{"compound": "SiGe₂N₄", "space_group": "P2₁/m", "system": "(010) surface, slab thickness = 6.0 Å", "method": "GGA-PBEsol", "ionization potential [eV]": 6.25}
{"compound": "Cs₂BrI", "space_group": "P4/mmm", "system": "(110) surface, slab thickness = 6.2 Å", "method": "PBE+SOC", "ionization potential [eV]": 4.92}
{"compound": "thallium bismuth telluride", "system": "(112̄0) thin film, ≈11 Å thick, Bi → Lu substitution at the outermost Bi sites", "method": "GGA-PBE", "ionization potential [eV]": 4.29}
{"compound": "AlBN₂", "space_group": "Pmc2₁", "system": "(010) surface, slab thickness = 20.1 Å", "method": "r²SCAN", "ionization potential [eV]": 5.38}
{"compound": "Al₄P₂AsSb", "space_group": "Cm", "system": "(010) surface, slab thickness = 4.1 Å", "method": "GGA-PBE", "ionization potential [eV]": 5.67}
{"compound": "lanthanum yttrium oxide", "space_group": "P3m1", "system": "(112̄0) surface, slab thickness = 3.8 Å", "method": "GGA-PBE", "ionization potential [eV]": 4.45}
{"compound": "tantala", "space_group": "Pmmn", "system": "(010) surface, slab thickness = 13.0 Å", "method": "PBE0@PBE", "ionization potential [eV]": 7.20}
{"compound": "Ca₃S₂Se", "space_group": "P6̄m2", "system": "(112̄0) surface, slab thickness = 4.0 Å", "method": "GGA-PBEsol", "ionization potential [eV]": 5.22}
{"compound": "GaScO₃", "space_group": "R3c", "system": "(112̄0) surface, slab thickness = 5.2 Å", "method": "r²SCAN", "ionization potential [eV]": 6.85}
{"compound": "Ge2N2O", "system": "(110) film, about 9 Å thick", "method": "GGA-PBE", "ionization potential [eV]": 6.82}
{"compound": "Ga3Al2P5", "space_group": "R3m", "system": "(11-20) surface, 3.9 Å film", "method": "GGA-PBEsol", "ionization potential [eV]": 5.75}
{"compound": "MgO", "space_group": "Fm-3m", "system": "(001) surface, 17.0 Å film", "experiment": "MgO (Fm-3m): ionisation energy = 6.7 eV (MIES)", "method": "HSEsol", "ionization potential [eV]": 6.46}
{"compound": "cadmium(II) iodide", "system": "freestanding sheet", "method": "GGA-PBE", "ionization potential [eV]": 6.41}
{"compound": "Pb₂SSe", "space_group": "P4/mmm", "system": "(110) surface, slab thickness = 12.0 Å", "method": "HSE06@PBE", "ionization potential [eV]": 4.78}
{"compound": "α-calcium fluoride", "system": "(111) surface, slab thickness = 12.6 Å", "experiment": "CaF2 (Fm-3m): ionisation energy = 11.96 eV (printed as work function, Fermi energy plus half the gap)", "method": "r²SCAN", "ionization potential [eV]": 8.50}
{"compound": "Ag2AlGaAs2I2", "space_group": "C2", "system": "(100) surface, 6.1 Å film", "method": "r²SCAN", "ionization potential [eV]": 4.95}